formula  space group  system  theory  remark  result
high-temperature clinoenstatite (MgSiO3)  C2/c  +2% uniaxial strain along [001]  rigid-ion Morse (force field)  -  strain energy per atom 2.577 meV atom⁻¹; σ (uniaxial, tension positive) 3.816 GPa
LaNiHgSi  Cmmm  (001) plane strained biaxially by +2%  PET-OMat-S (machine-learned potential)  -  strain energy per atom 6.327 meV atom⁻¹; mean biaxial stress (tension positive) 2.264 GPa
tetragonal BaSnF₄  -  (001) plane strained biaxially by -0.8%  PBE+D3(BJ)  -  strain energy per atom 0.505 meV atom⁻¹; mean biaxial stress (tension positive) -0.549 GPa
ordered W₀.₅Mo₀.₅Se₂  P2₁/m  uniaxially strained by +2.4% along [100]  PBE+D3(BJ)  -  strain energy per atom 6.434 meV atom⁻¹; σ (uniaxial, tension positive) 4.074 GPa
PtNi₃Cu₂Al₄  P3m1  under biaxial strain of +1% in the (101̄0) plane, other dimensions fixed  PET-OMat-S (machine-learned potential)  -  strain energy per atom 2.654 meV atom⁻¹; mean biaxial stress (tension positive) 2.966 GPa
α-GaN  -  (0001) plane strained biaxially by +1.5%  PET-OMat-S+D3(BJ) (machine-learned potential)  -  strain energy per atom 6.700 meV atom⁻¹; mean biaxial stress (tension positive) 6.087 GPa
AgSbSeTe  P3m1  (0001) plane strained biaxially by +2%  GGA-PBE  -  strain energy per atom 4.777 meV atom⁻¹; mean biaxial stress (tension positive) 1.404 GPa
ordered In₀.₅Ga₀.₅Te  I4/mcm  (001) plane strained biaxially by +3.6%  CHGNet 0.3.0 (machine-learned potential)  -  strain energy per atom 3.339 meV atom⁻¹; mean biaxial stress (tension positive) 0.554 GPa
tetragonal Nb₅Ge₃  -  (001) plane strained biaxially by +2%  MACE-MPA-0 (machine-learned potential)  -  strain energy per atom 13.77 meV atom⁻¹; mean biaxial stress (tension positive) 6.271 GPa
Ga₂AlSb₃  Pm  uniaxially strained by +2% along [001]  PET-OMat-S (machine-learned potential)  -  strain energy per atom 3.203 meV atom⁻¹; σ (uniaxial, tension positive) 1.682 GPa
Ag₂CuAl₉  P4/mmm  (001) plane strained biaxially by +0.8%  PET-OMat-S (machine-learned potential)  -  strain energy per atom 0.568 meV atom⁻¹; mean biaxial stress (tension positive) 0.700 GPa
cotunnite HfO₂  Pnma  (010) plane strained biaxially by -1%  DFT-LDA  -  strain energy per atom 3.239 meV atom⁻¹; mean biaxial stress (tension positive) -5.526 GPa
ordered WSe₁.₇₅Te₀.₂₅  P3m1  (0001) plane strained biaxially by -1.2%  PET-MAD-S 1.6+D3(BJ) (machine-learned potential)  -  strain energy per atom 4.214 meV atom⁻¹; mean biaxial stress (tension positive) -2.689 GPa
KLiNb₂O₆  R3  (0001) plane strained biaxially by -2%  GGA-PBE  -  strain energy per atom 9.584 meV atom⁻¹; mean biaxial stress (tension positive) -4.824 GPa
α-V2O5  Pmmn  -3.6% biaxial strain in the (001) plane, other dimensions held  r2SCAN meta-GGA  -  strain energy per atom 39.49 meV atom⁻¹; mean biaxial stress (tension positive) -14.18 GPa
β-quartz SiO₂  -  (0001) plane strained biaxially by +1%  PBE+D3(BJ)  -  strain energy per atom 1.066 meV atom⁻¹; mean biaxial stress (tension positive) 1.240 GPa
Ba₂ZrTiO₆  Fm3̄m  (001) plane strained biaxially by +0.5%  rigid-ion Morse (force field)  -  strain energy per atom 0.569 meV atom⁻¹; mean biaxial stress (tension positive) 1.318 GPa
HfPtS₄  P2/m  under biaxial strain of -3.6% in the (100) plane, other dimensions fixed  SevenNet-0+D3(BJ) (machine-learned potential)  -  strain energy per atom 27.13 meV atom⁻¹; mean biaxial stress (tension positive) -7.077 GPa
wurtzite GaP  -  under biaxial strain of +1.6% in the (101̄0) plane, other dimensions fixed  SevenNet-0 (machine-learned potential)  -  strain energy per atom 5.474 meV atom⁻¹; mean biaxial stress (tension positive) 2.554 GPa
GeSi₂O₆  C2  (001) plane strained biaxially by -1%  PET-MAD-S 1.6 (machine-learned potential)  -  strain energy per atom 0.710 meV atom⁻¹; mean biaxial stress (tension positive) -0.873 GPa
ordered Ge₀.₁Si₀.₉  R3m  (0001) plane strained biaxially by -2.25%  GGA-PBE  -  strain energy per atom 14.05 meV atom⁻¹; mean biaxial stress (tension positive) -4.995 GPa
Ag₈Cu₇Al  P3m1  uniaxially strained by -1.5% along [112̄0]  EAM (force field)  -  strain energy per atom 1.065 meV atom⁻¹; σ (uniaxial, tension positive) -1.546 GPa
brookite TiO2  Pbca  +0.8% biaxial strain in the (010) plane  GGA-PBE  -  strain energy per atom 1.043 meV atom⁻¹; mean biaxial stress (tension positive) 2.082 GPa
MnFe₂Co₂Ni₇  Amm2  (001) plane strained biaxially by -1.2%  SevenNet-0 (machine-learned potential)  -  strain energy per atom 2.737 meV atom⁻¹; mean biaxial stress (tension positive) -3.340 GPa
ordered V₃Sn₀.₅Ge₀.₅  Pm3̄  (001) plane strained biaxially by +1.5%  SevenNet-0 (machine-learned potential)  -  strain energy per atom 3.498 meV atom⁻¹; mean biaxial stress (tension positive) 2.609 GPa
Fe2PtPd3Ni2  Amm2  +1.2% uniaxial strain along [010]  EAM (force field)  -  strain energy per atom 0.511 meV atom⁻¹; σ (uniaxial, tension positive) 1.073 GPa
Ba₂FeNbO₆  P4/mmm  uniaxially strained by +3.6% along [001]  PET-OMat-S (machine-learned potential)  not the ground state  strain energy per atom 7.698 meV atom⁻¹; σ (uniaxial, tension positive) 4.657 GPa
Cd6S3Se2Te  P31m  -1.5% uniaxial strain along [1-100]  DFT-LDA  -  strain energy per atom 0.917 meV atom⁻¹; σ (uniaxial, tension positive) -0.730 GPa
ordered Sn₀.₂₅Si₀.₇₅  P4̄m2  (001) plane strained biaxially by +1.5%  GGA-PBE  -  strain energy per atom 4.062 meV atom⁻¹; mean biaxial stress (tension positive) 1.802 GPa
CuO  P4₂/mmc  (001) plane strained biaxially by -0.75%  MACE-MPA-0 (machine-learned potential)  -  strain energy per atom 0.681 meV atom⁻¹; mean biaxial stress (tension positive) -1.308 GPa
MnFeCoNi5  Pmm2  +2.4% biaxial strain in the (001) plane  MEAM (force field)  -  strain energy per atom 9.192 meV atom⁻¹; mean biaxial stress (tension positive) 5.227 GPa
KLaTi₂O₆  I4̄2m  (001) plane strained biaxially by -0.8%  GGA-PBE  -  strain energy per atom 1.642 meV atom⁻¹; mean biaxial stress (tension positive) -2.497 GPa